- Pb$_{2}$SnMgS$_{4}$ in P$\bar{1}$: PBEsol atomic volume 23.2 A^3/atom
- HfAgAu$_{3}$ in Amm2: LDA atomic volume 17.2 A^3/atom